Computed values

At the PBE0-D3(BJ)/SMD//B3LYP-D4 level, the aqueous cleavage of the Si-C bond of Si(OH)3-CH2SiH3 (a cluster model of SiC or SiCO) by HF (4 further explicit waters, etchant at 1 mol/L, an alternative to the lowest path found, associative path) (remark: this method missed its lab check) shows a Gibbs energy barrier at 25 °C (largest rise from the reactants or any minimum reached first) of 169.0 kJ/mol.

According to rev-vdW-DF2//r²SCAN+rVV10, the reaction O-AlMe2* + H2O + H2O → O-AlMe(OH)* + CH4 + H2O (co-reactant's ligand exchange; following O-H* + AlMe3 → O-AlMe2* + CH4; the grafted Al is bonded to one O and one OH of the surface) on hydroxylated α-cristobalite SiO2(101) with 4.9 single silanols per nm² (1.63 nm² surface cell) (remark: not checked against measurements) has a reaction energy (from the separated reactants to the separated products) of -1.54 eV, a reaction energy (from the separated reactants to the separated products, at the best site found) of -1.85 eV, a reaction energy (from the separated reactants to the adsorbed products, before desorption) of -2.11 eV and a desorption energy of both gaseous products of 0.57 eV.

According to rev-vdW-DF2, CH2CH2I/Mo(110) (remark: some starts fell apart, so it may be short-lived) has a shortest bond from adsorbate C to surface Mo of 2.29 Å, a shortest bond from adsorbate H to surface Mo of 2.10 Å, a longest C-H bond length within the adsorbate of 1.15 Å, a C-C bond length within the adsorbate of 1.51 Å and a C-I bond length within the adsorbate of 2.23 Å.

At the HSE06 hybrid DFT level, H_i in a-In-Ga-Zn-O (In:Ga:Zn = 4:1:1) (174-atom cell, configuration 6, Fermi energy at the conduction band edge, ½H2 reference) (remark: a learned potential made the glass; the activation energy is too high, to judge by measurements) shows a lowest formation energy plus long-range migration barrier (charge +1) of -0.11 eV.

According to r²SCAN+rVV10, a surface Si atom (bonded to 4 Ni and Si, and to Cl of the adsorbate; 0.1 Å above the adsorbate-free surface's top heavy atom) beside reacted PCl3 (split into Cl2P (on Ni and Si) and Cl (on Si)) on clean NiSi(010) (Pnma setting, b the shortest axis) (coverage = 0.89/nm2) (remark: the thin slab distorts; the surface is metastable, as it has a lower form; other products may be lower) has a shortest bond length Si-Ni of 2.25 Å, a longest bond length Si-Ni of 2.42 Å, a bond length Si-Si of 2.49 Å and a bond length Si-Cl (to the adsorbate) of 2.09 Å.

According to r²SCAN+rVV10, the reaction Al-N + H2O → Al-OH + H-N of one molecule with one Al-N bond in Al3O3N with an amorphous structure (at one 1.88 Å bond picked for a low product, with the attacked Al bonded to 4 O and 1 N, and the leaving N to 4 Al at angles of 89°, 109° and 110° to the bond, before the molecule comes) (remark: a learned potential made the glass) has a Bader charge of the attacked Al of 2.49 e and a Bader charge of the leaving N of -2.37 e.

According to r²SCAN+rVV10, the reaction Si2H6(g) → Si2H5* + H* (dissociative adsorption) at the two atoms of one dimer (bare Si and bare Si) on clean Si0.75Ge0.25(001)-2×1 (2.41 nm² cell) (remark: this method missed its lab check on barriers; one random arrangement of the alloy) has an activation barrier (from the adsorbed state) of 0.20 eV, a transition-state energy (relative to the separated reactants) of -0.42 eV, a reverse barrier of 2.06 eV and an overall barrier (largest rise from any state to a later one) of 0.20 eV.

At the RPBE at r²SCAN's lattice level, a vacancy of O next to interstitial H in rhombohedral LaAlO3 (space group R-3c) (charge +1, C2 symmetry, local vibrational mode: the highest of 3) (remark: the H fills the vacancy; rough, as the stretch pulls hard on its neighbours) shows a harmonic wavenumber (80-site cell, one k-point) of 1178 cm-1.

At the transition-state theory on ωB97M-V//r²SCAN+rVV10 with a CCSD(T) cluster correction level, the etch step (*Si)SiHF2 → *SiH + SiF2(g) (SiF2 leaving) on Si(111) with one H bonded to every outermost Si atom (1.15 nm² surface cell) (remark: r2SCAN+rVV10 missed its lab check on barriers) shows a log10 of the rate constant of crossing the barrier in s⁻¹ (25 °C) of -27.6, a log10 of the rate constant of crossing the barrier in s⁻¹ (250 °C) of -10.2 and a log10 of the rate constant of crossing the barrier in s⁻¹ (600 °C) of -0.9.

According to r2SCAN meta-GGA, Re3As7 (space group Im-3m) (after r2SCAN structural relaxation) has a product ρλ of resistivity and mean free path (constant mean free path) of 32.8 ×10⁻¹⁶ Ω m².

At the HSE06 on r²SCAN geometries level, an O atom (bonded to 2 In and 2 Zn; 2.98 Å from the defect) at an O vacancy holding two H (charge +2; as one H on metal and a hydroxyl; the missing O was bonded to 2 In, 1 Ga and 1 Zn; nearest metals Ga at 1.9 Å, In at 2.2 Å, In at 2.6 Å, Zn at 2.6 Å and Zn at 3.5 Å) in low-density a-InGaZnO4 model with ρ = 4.75 g·cm⁻³ (remark: such values missed their lab check; a learned potential made the glass) shows a quadrupole coupling C_Q of ¹⁷O of -2.48 MHz.

According to transition-state theory on optB88-vdW//r²SCAN+rVV10, the reaction Cl* + BuSH → SBu* + HCl (BuSH = butanethiol) on Cu(100), with half a layer of Cl in fourfold hollows (c(2×2)) (1.01 nm² cell, gas at 10 Pa) (remark: r2SCAN+rVV10 missed its lab check on sticking probabilities) has a Arrhenius activation energy of the reaction from the adsorbed state (250 °C) of 1.13 eV, a log10 of the rate constant of the reaction from the adsorbed state in s⁻¹ (250 °C) of 0.1, a log10 of the reverse rate constant in s⁻¹ (250 °C) of 2.6 and a log10 of the reaction probability per collision (250 °C) of -12.2.

According to r²SCAN ΔSCF on r²SCAN+rVV10 geometries, a C atom (in C4F5; bonded to 2 F and C, and to Ru of the surface) of reacted hexafluorobutadiene (split into F (on Ru) and C4F5 (on O and Ru)) on Ru(0001) surface with a 1/4 ML p(2×2) oxygen adlayer in hcp hollow sites (coverage = 0.99/nm2) (remark: not checked against measurements; other products may be lower) has a core-level C 1s binding-energy shift (relative to C bonded to 2 F and C in gaseous C4F6, after adding the adsorbate-free surface's work function) of -3.78 eV, an initial-state part of the C 1s shift (relative to C bonded to 2 F and C in gaseous C4F6, after adding the adsorbate-free surface's work function) of -0.80 eV and a final-state (screening) part of the C 1s shift (relative to C bonded to 2 F and C in gaseous C4F6, after adding the adsorbate-free surface's work function) of -2.98 eV.

According to DD-PBE0 + transition-state theory with r²SCAN prefactors, H interstitial in amorphous In-Ga-O (In:Ga = 2:1) (average of all samples) (remark: a learned potential made the glass; the activation energy is too high, to judge by measurements) has a log10 of the defect's diffusivity in cm²/s (at 100 °C, Fermi level at the conduction band minimum, with trapping at charge -1) of -19.0, a log10 of the defect's diffusivity in cm²/s (at 200 °C, Fermi level at the conduction band minimum, with trapping at charge -1) of -15.3, a log10 of the defect's diffusivity in cm²/s (at 300 °C, Fermi level at the conduction band minimum, with trapping at charge -1) of -12.8 and a log10 of the defect's diffusivity in cm²/s (at 400 °C, Fermi level at the conduction band minimum, with trapping at charge -1) of -11.1.

At the scalar-relativistic LDA level, an isolated neutral Li–In atom pair (energies in the center-of-mass system, collision at zero impact parameter, lowest state found) (remark: not checked against measurements) shows a distance of closest approach (at 1000 eV) of 0.3297 Å and a distance of closest approach (at 3000 eV) of 0.1974 Å.

At the r2SCAN meta-GGA level, Hf on In's site near the interface of amorphous Al2O3 on bixbyite In2O3(001) (3.7 Å into the bixbyite In2O3 from interface 1) (remark: one site in one model; shallow levels aren't counted) shows a stable charge across the gap of bixbyite In2O3 of 1 e.

According to a mean-field microkinetic model on RPBE//rev-vdW-DF2 (worse than guessing on published processes), three-step thermal ALD of Al3Sc with ScCl3, AlCl3 and H2 pulses, in that order, on Al3Sc(111) with mixed Al–Sc termination (doses: 10 Pa for 2 s then 100 Pa for 10 s then 100 Pa for 10 s, with 5 s purges) (remark: this model missed its lab check; saturation is unsure, as dense layers rebuild the surface; no growth of Al3Sc, with solid ScCl3 favoured; that may be false, as this functional puts deposition too far uphill) has a net Al growth per cycle (100 °C) of -0.16 atoms/nm² and a net Sc growth per cycle (100 °C) of -0.053 atoms/nm².

According to r²SCAN-D4//ωB97X-D3(BJ), the In(O2CH)2⁺ + O2CH⁻ channel in the electron-impact ion-pair dissociation of gas-phase In(O2CH)3 (remark: not checked against measurements) has a thermochemical threshold energy at 0 K of 8.21 eV.

At the HSE06 hybrid DFT level, the ruthenium interstitial (Ru_i) in m-HfO2 (N↑ − N↓ equivalent to 2 μB at q = +2 and 1 μB at q = +1) (remark: the spin is unsure; the host also self-traps holes; such energies were too low in their lab check) shows a vertical emission energy if radiative (hole capture at charge +1) of 1.84 eV and a vertical photoionization energy (hole release from charge +2) of 3.57 eV.

According to LDA on r²SCAN geometries, glide on (11-22) with slip vector 1/3[-1-123] in ZnO (space group P63mc) (slip between atomic layers separated by 1.04 Å) (remark: not checked against measurements) has a unstable stacking fault energy (relaxed only along the normal) of 1776 mJ/m².

At the LAK on r²SCAN geometries level, an H atom (of a hydroxyl; nearest O at 0.980 and 1.85 Å; its O has Zn at 2.06 Å (which has 4 O), In at 2.23 Å (6 O), In at 2.31 Å (6 O)) at interstitial H (charge +1; as a hydroxyl; nearest metals In at 2.6 Å, Zn at 2.6 Å, In at 2.7 Å, In at 3.1 Å and In at 3.2 Å) in amorphous oxide of In and Zn in the atomic ratio 2:1 (remark: such values missed their lab check, which had only other elements; a learned potential made the glass; includes a lasting rearrangement of the glass) shows a quadrupole coupling C_Q of ²H of 0.248 MHz and a field-gradient asymmetry η of 0.01.

According to DFT (PBEsol), wz-GaN:Mg,Ti with 12.5% Mg and 12.5% Ti as percentages of all cation sites (0 GPa, Ga36Mg6Ti6N48 quasirandom supercell, single configuration, one polar domain) (remark: not checked against measurements) has a piezoelectric constant e33 of 1.10 C/m², a piezoelectric constant e31 of -0.45 C/m², a piezoelectric constant e15 of -0.24 C/m² and a piezoelectric constant e31,f of a clamped film of -0.83 C/m².

At the transition-state theory on optB88-vdW//r²SCAN+rVV10 level, the reaction [C6H5N]H* + Mo(NMe2)4 → [C6H5N]Mo(NMe2)3* + HNMe2 (Mo(NMe2)4 = tetrakis(dimethylamido)molybdenum) at a full inhibitor layer of aniline (bound by aniline + OH* → C6H6N* + H2O; 4.5 per nm²), less one molecule per cell, on a-Al2O3 slab with 7.2 surface OH per nm² (A = 1.11 nm², P = 10 Pa) (remark: not checked against measurements; an unconfirmed saddle; its electronic state is in doubt; one patch of a glass that a learned potential made; the separated products may be too high; the slab has a lower form; with estimated vibrations) shows a log10 of the net rate per site in s⁻¹, ignoring competing reactions (150 °C) of -23.3, a log10 of the net rate per site in s⁻¹, ignoring competing reactions (250 °C) of -19.9 and a log10 of the net rate per site in s⁻¹, ignoring competing reactions (350 °C) of -17.5.

According to ωB97X-D3(BJ), gaseous IrCp(CO)(PMe3)⁺ (doublet, cation of: carbonyl(cyclopentadienyl)(trimethylphosphine)iridium) has a zero-point energy of 5.732 eV.